First-principles data

crystal & case & theory & remark & φ (uncoated substrate) [eV] \\
\hline
bare Ir(111) surface & ordered monolayer of the carboxylic acid C12H24O3 (R-COOH → RCOO* + ½ H2, R = 11-hydroxyundecyl), Γ = 3.93 molecules nm⁻², 1/cell & optB88-vdW on rev-vdW-DF2 geometries & not checked against measurements; noisy by about 0.05 eV & 5.77 \\
bare Cu(111) surface & ordered monolayer of the carboxylic acid C8H8O2 (R-COOH → RCOO* + ½ H2, R = benzyl), Γ = 3.64 molecules nm⁻², 1/cell & optB88-vdW on rev-vdW-DF2 geometries & not checked against measurements; noisy by about 0.05 eV & 5.08 \\
bare Ta(110) surface & ordered monolayer of C6H6O (R-OH → RO* + ½ H2, R = phenyl), Γ = 3.72 molecules nm⁻², 2/cell & BEEF-vdW on rev-vdW-DF2 geometries & not checked against measurements & 5.02 \\
bare Rh(111) surface & ordered monolayer of the thiol C6H5F9S (R-SH → RS* + ½ H2, R = 1H,1H,2H,2H-perfluorohexyl), Γ = 2.68 molecules nm⁻², 1/cell & optB88-vdW on rev-vdW-DF2 geometries & not checked against measurements; noisy by about 0.05 eV & 5.46 \\
bare Al(111) surface & ordered monolayer of the amine C4H11N (R-NH2 → RNH2*, R = butyl), Γ = 3.63 molecules nm⁻², 1/cell & BEEF-vdW on rev-vdW-DF2 geometries & not checked against measurements & 4.29 \\
bare (0001) surface of θ-TaN ending in an Ta layer & ordered monolayer of the amine C12H27N (R-NH2 → RNH2*, R = dodecyl), Γ = 3.84 molecules nm⁻², 2/cell & r²SCAN+rVV10 on rev-vdW-DF2 geometries & not checked against measurements & 5.24 \\